Within r2SCAN, Ti on Hf's site in HfO2 (space group Pca21) (net spin 0 μB at charge 0 and 1 μB at charge -1) (remark: such values missed their lab check) is found to have a spectral width of the emission at T = 0 K (e⁻ capture, initial q = 0) of 0.53 eV and an emission linewidth at 0 K for hole capture by the -1 charge state of 0.52 eV.

Within DD-r2SCAN, the point defect Rh(i) in Si (net magnetization 2 μB (q = +1), 1 μB (q = 0)) (remark: such values missed their lab check) is found to have a spectral width of the emission at T = 0 K (e⁻ capture, initial q = +1) of 0.03 eV and an emission linewidth at 0 K for hole capture by the 0 charge state of 0.08 eV.

The point defect Au(Si) in β-Si3N4 (spin magnetic moments of 0 and 1 μB in charge states -1 and -2, respectively, metastable in charge state -1) was studied in HSE06 (remark: a lower electronic state was found; such values missed their lab check), where its spectral width of the emission at T = 0 K (e⁻ capture, initial q = -1) equals 0.46 eV and its emission linewidth at 0 K for hole capture by the -2 charge state equals 0.46 eV.

Within DD-r2SCAN, the point defect Au(Si) in 4H-SiC (Si(h) site, total magnetization 1 μ_B (q = -2) and 0 μ_B (q = -3)) (remark: such values missed their lab check) is found to have an emission linewidth at 0 K for hole capture by the -3 charge state of 0.34 eV.